Computed values

## clean Si(001)-2×1, reaction SiH3Cl(g) → SiH2Cl* + H* (dissociative adsorption) at neighbouring atoms of two dimers in one row (bare Ge and bare Ge), 2.36 nm² cell
r2SCAN+rVV10 results
remark: a state with two lone dangling bonds may have a lower, spin-polarized form
change in the product's energy relative to the separated reactants on including ZPE: 0.03 eV

## cubic SrTiO3 (Pm-3m), S on O's site
r2SCAN with HSE06 band edges results
remark: the host's gap is unsure
transition level (4+/0) above Ev: 1.48 eV
transition level (4+/0) below Ec: 1.85 eV

## indium zinc oxide (amorphous, 1 In per 3 Zn), O atom (bonded to 2 In and 2 Zn; 3.03 Å from the defect) at an O vacancy holding two H (charge +2; as one H on metal and a hydroxyl; the missing O was bonded to 1 In and 3 Zn; nearest metals Zn at 1.9 Å, Zn at 1.9 Å, In at 2.4 Å, Zn at 2.5 Å and Zn at 3.0 Å)
DFT-r2SCAN results
remark: not checked against measurements; a learned potential made the glass; without the cell's charged background, about 0.2 eV higher per unit of positive charge; with the core hole its sign may differ
initial-state O 1s core-level binding energy shift relative to the O average in the defect-free film: 0.11 eV
O 1s BE shift (initial state only, same atom, defective minus pristine): 0.18 eV

## amorphous SiO2 with 4.1×10¹⁴ OH/cm², reaction O-H* + Si3H8 → O-SiH(SiH3)2* + H2, 1.45 nm² surface unit cell, gas-phase pressure of 10 Pa
transition-state theory on HSE06-D3(BJ)//r2SCAN+rVV10 results
remark: r2SCAN+rVV10 missed its lab check on sticking probabilities; one patch of a glass that a learned potential made; the slab has a lower form
Arrhenius activation energy for reaction from the adsorbed state (250 °C): 1.58 eV
common logarithm of the forward reaction rate coefficient (per second, from the adsorbed state) at 250 °C: -3.5
lg(k_rev/s⁻¹), T = 250 °C: -9.6
log10 of the reactive uptake coefficient at 250 °C: -13.6

## the gas-phase reaction AlMe3(PMe3) → AlMe3 + PMe3
a collision-limit estimate on PBE0-D3(BJ) results
remark: not checked against measurements
log10 of an upper bound on the high-pressure rate constant in s⁻¹ at 200 °C: 7.4
log10 of an upper bound on the high-pressure rate constant in s⁻¹ at 300 °C: 9.2
log10 of an upper bound on the high-pressure rate constant in s⁻¹ at 400 °C: 10.5

## substitutional Sb on the Se site in freestanding InSe monolayer
DFT-HSE06 results
remark: a charge is only barely stable; such values missed their lab check
donor level (+/0) above Ev: 0.05 eV
donor level (+/0) below Ec: 2.22 eV
(+1/0) charge transition level relative to the vacuum level: -6.38 eV

## amorphous In-Ga-Zn-O (In:Ga:Zn = 10:1:1), 6 Zn atoms, quenched structure 1, no defects
DFT-r2SCAN results
remark: such values missed their lab check; a learned potential made the glass
average magnitude of the ⁶⁷Zn quadrupole coupling constant C_Q over all Zn atoms: 26.0 MHz
mean absolute ⁶⁷Zn quadrupolar coupling constant C_Q over the 4 sites coordinated by 4 O atoms: 29.2 MHz

## hydroxylated monoclinic ZrO2(-111) facet bearing 4.5 bridging OH groups per square nanometer, tricarbonyl(trimethylenemethane)ruthenium adsorbed on a full inhibitor layer of 3-hexyne (bound by hexyne + H* → C6H11*; 3.0 per nm²), less one molecule per cell,, 1.33 nm² surface unit cell, gas-phase pressure of 10 Pa
transition-state theory on optB88-vdW//r2SCAN+rVV10 results
remark: not checked against measurements; the reference layer relaxed to a lower form; with estimated vibrations
log10 of the equilibrium fractional coverage by the intact molecule at 250 °C, ignoring reactions: -7.3

## BN (F-43m), interstitial Fe, charge +2, no free-carrier scattering
r2SCAN + T-matrix and Boltzmann transport results
remark: this method missed its lab check on dopants that give free carriers; the defect's scattering is probably a little low; rough, as it's largely extrapolated to long waves; rough, as a distortion around the defect is nearly unstable
κ_lat(300 K) at a defect concentration of 1×10²¹ cm⁻³: 52.7 W/m-K

## otherwise H-covered Si(001) with a (2×1) reconstruction, reaction Si3H8(g) → SiH(SiH3)2* + H* (dissociative adsorption) at the two atoms of one dimer (bare Si and bare Si), surface supercell of 2.36 nm²
r2SCAN+rVV10 results
r(Si-Si), bond formed, in the product geometry: 2.35 Å
r(H-Si), bond formed, in the product geometry: 1.49 Å

## baddeleyite-type HfO2, Ca interstitial migration, path: the lowest for long-range travel within one plane, charge +2
DFT-HSE06 results
remark: a rival form or path lies close; not checked against measurements
lowest eigenvalue of the saddle-point elastic dipole tensor relative to the orientation-averaged ground state (positive for lattice expansion): 4.2 eV
middle eigenvalue of ΔP = P_saddle − ⟨P_ground state⟩, with ⟨ ⟩ the average over orientations (positive for lattice expansion): 12.3 eV
largest principal value of the saddle-point elastic dipole tensor relative to the orientationally averaged ground-state dipole tensor (positive for lattice expansion): 14.5 eV

## amorphous HfO2 film on amorphous In3GaZn2O8, O atom (bonded to 1 Ga at 1.91 Å, 1 In at 2.16 Å and 1 Hf at 2.27 Å; 2.9 Å from the defect's centre; 2.1 Å into the amorphous In3GaZn2O8 from the interface) at N on O's site with added H (charge 0; 2.4 Å into the amorphous In3GaZn2O8 from the interface) in a stack
PBEsol ΔSCF on HSE06 geometries results
remark: atoms' shifts narrowly missed their lab check; one small model of the interface; a lower structure may be missing
ΔBE(O 1s) vs. the interior mean of defect-free amorphous In3GaZn2O8: -0.17 eV
O 1s ΔBE (initial-state part, ref. mean BE inside a-In3GaZn2O8 without the defect): -0.05 eV
O 1s CLS, screening part (ref. mean line inside defect-free a-In3GaZn2O8): -0.12 eV

## NH3/β-Ga2O3(010) (clean surface), molecular adsorption, coverage 0.73 nm⁻²
r2SCAN+rVV10 results
remark: the surface is metastable, as it has a lower form
adsorption energy E_ads (negative = exothermic): -2.01 eV

## rock-salt TaC (Fm-3m), Si(C)
RPBE results
remark: not checked against measurements
principal value of the isotropic elastic dipole tensor, P (positive = expansive): 22.2 eV

## structurally distorted (100)-oriented cubic TaN with a bare surface, surface Ta atom (bonded to 5 N, and to O of the adsorbate; 0.6 Å below the adsorbate-free surface's top heavy atom; one of 2 alike) beside reacted HCOOH (split into CHO2 (on Ta) and H (on N)), adsorbed at an areal density of 0.65/nm²
r2SCAN ΔSCF on r2SCAN+rVV10 geometries results
remark: its lab check passed, but had no case like this; the thin slab distorts; the surface is metastable, as it has a lower form; the slab is probably too thin, so it may be 0.4 eV off; its calibration, in a metal, may not carry over; other products may be lower
Ta 4f7/2 binding energy (referenced to the Fermi level, calibrated to one measured line): 24.08 eV

## gaseous Y(acac)3, acac: acetylacetonato
PBE0-D3(BJ) results
permanent electric dipole moment: 0.02 D
E_HOMO: -6.43 eV
calculated E_LUMO − E_HOMO: 5.24 eV
vibrational zero-point energy: 884.5 kJ/mol
standard molar entropy at 298 K: 742 J/(mol K)
ω of the strongest IR band (harmonic): 1652 cm-1